BaIrPdO6 (No. 149), (11-20) face, t_film = 7.8 Å by r2SCAN (remark: doubtful: it includes the strain energy of another functional's geometry) → surface energy 1.2 J/m2
AgPd2AuO4 (No. 10), neutral antisite silver on the palladium sublattice (6-fold site), 24-atom supercell, referenced to the pure elements by r2SCAN → formation energy E_f 1.7 eV
SnGe4S2Te3 (R3m) by LDA (remark: doubtful: it includes the strain energy of another functional's geometry) → formation energy per atom -0.2 eV/atom
Ca2IrRhZn4 (No. 38) by PBEsol → formation energy per atom -0.3 eV/atom